- NiAs-type cobalt monoantimonide in P63/mmc: r²SCAN density of states at the Fermi level with spin-orbit coupling 0.50 per eV per atom
- Hf4Ru3Rh in Pmmm: r²SCAN density of states at the Fermi level with spin-orbit coupling 0.45 per eV per atom, E_coh (SOC) 6.83 eV atom⁻¹
- Hf4CoPt in I422: r²SCAN density of states at the Fermi level with spin-orbit coupling 0.77 per eV per atom, E_coh (SOC) 6.15 eV atom⁻¹
- HfZr2Sn4Sb2 in C2: r²SCAN density of states at the Fermi level with spin-orbit coupling 0.33 per eV per atom
- Pd3InSb2 in P21/m: r²SCAN density of states at the Fermi level with spin-orbit coupling 0.32 per eV per atom
- ScPt in Cmcm: r²SCAN density of states at the Fermi level with spin-orbit coupling 0.72 per eV per atom, E_coh (SOC) 5.83 eV atom⁻¹
- AgBi2PtO6 in R3: r²SCAN density of states at the Fermi level with spin-orbit coupling 0.47 per eV per atom
- BaMg6Sn2 in P4/mmm: r²SCAN density of states at the Fermi level with spin-orbit coupling 0.26 per eV per atom
- TiNbSnB in P-6m2: r²SCAN density of states at the Fermi level with spin-orbit coupling 0.35 per eV per atom
- YHf4Zn5 in P4/mmm: r²SCAN density of states at the Fermi level with spin-orbit coupling 0.37 per eV per atom, E_coh (SOC) 3.80 eV atom⁻¹
- Li2YSbO in P4/mmm: r²SCAN density of states at the Fermi level with spin-orbit coupling 0.009 per eV per atom
- PtBi2S in R-3m: r²SCAN density of states at the Fermi level with spin-orbit coupling 0.43 per eV per atom
- LaAu2Sb in Pmmn: r²SCAN density of states at the Fermi level with spin-orbit coupling 0.35 per eV per atom
- Pd2Pt5Bi in Pbam: r²SCAN density of states at the Fermi level with spin-orbit coupling 0.86 per eV per atom
- Ta5Nb2W in Pbam: r²SCAN density of states at the Fermi level with spin-orbit coupling 0.98 per eV per atom, E_coh (SOC) 7.21 eV atom⁻¹
- Th4Fe13Sn5 in P4/mbm: r²SCAN density of states at the Fermi level with spin-orbit coupling 0.67 per eV per atom
- Cu2InTe3 in Cc: r2SCAN+rVV10 density of states at the Fermi level with spin-orbit coupling 0.39 per eV per atom
- VFeCoSn in F-43m: r²SCAN density of states at the Fermi level with spin-orbit coupling 0.47 per eV per atom
- Tl3BiSc2Te6 in C2/m: r2SCAN+rVV10 density of states at the Fermi level with spin-orbit coupling 0.04 per eV per atom
- TiRhSn in P63/mmc: r²SCAN density of states at the Fermi level with spin-orbit coupling 0.49 per eV per atom
- Pd2PtGe4 in C2/m: r²SCAN density of states at the Fermi level with spin-orbit coupling 0.34 per eV per atom
- Y8Sb3Te4S in R-3m: r2SCAN+rVV10 density of states at the Fermi level with spin-orbit coupling 0.36 per eV per atom
- Ca8LaPt6 in R-3: r²SCAN density of states at the Fermi level with spin-orbit coupling 0.35 per eV per atom, E_coh (SOC) 4.29 eV atom⁻¹
- Sc2PtSb in Amm2: r²SCAN density of states at the Fermi level with spin-orbit coupling 0.37 per eV per atom
- Sr3LaY3Te8 in R-3m: r2SCAN+rVV10 density of states at the Fermi level with spin-orbit coupling 0.32 per eV per atom
- AmTiSi3O9 in P-6c2: r2SCAN+U density of states at the Fermi level with spin-orbit coupling 0.46 per eV per atom
- La2MgPt3Sn4 in P-4m2: r²SCAN density of states at the Fermi level with spin-orbit coupling 0.37 per eV per atom
- La5Sn2OSe in P4/mmm: r2SCAN+rVV10 density of states at the Fermi level with spin-orbit coupling 0.60 per eV per atom
- Rh2Pt5 in C2/m: r²SCAN density of states at the Fermi level with spin-orbit coupling 1.28 per eV per atom, E_coh (SOC) 5.20 eV atom⁻¹
- La6Co13Sn in I4/mcm: r²SCAN density of states at the Fermi level with spin-orbit coupling 0.63 per eV per atom
- UIr3B2 in P6/mmm: r²SCAN density of states at the Fermi level with spin-orbit coupling 0.44 per eV per atom
- Pd14PtIn in Amm2: r²SCAN density of states at the Fermi level with spin-orbit coupling 1.32 per eV per atom